Computed values

V_O near the a-Al2O3/a-SiO2 interface, 5.2 Å into the amorphous Al2O3 from interface 1, at a site bonded to 4 Al; TASK (remark: one site in one model; a metastable level in HSE06; not converged with the cell's size; the same calculation in HSE06 missed its lab check); -1/-2 CTL referenced to the VBM of amorphous Al2O3 4.41 eV